Computed values

4H-SiC, Ni_{Si}, 4H polytype, charge +1, spin 1/2, on the hexagonal site of Si, about Cs symmetry, nucleus: C with 3 Si at 1.87 to 1.88 Å and 1 Ni at 1.94 Å, 1.94 Å from the atom with the most spin by HSE06 → principal ¹³C hyperfine value (smallest in size) 46.1 MHz, principal ¹³C hyperfine value (middle in size) 46.3 MHz, principal ¹³C hyperfine value (largest in size) 124 MHz, core-polarization part of the isotropic ¹³C hyperfine coupling -26.5 MHz